When triclinic C14H10N4O4 (P-1) (-0.8% uniaxial strain along [100]) is calculated with r²SCAN+D3(BJ), the electron effective mass is 3.66 m_e.
When monoclinic Ba5BiPO2 (Cm) is calculated with HSE, the mean distance from the P site to its 8 nearest neighbours is 3.445 Å.